DFT results

In2Al4PSb5 (space group Cm, No. 8) (biaxial ε_∥ = -2.4%, (001) plane) was studied in r2SCAN, where its volume equals 29 Å³/atom.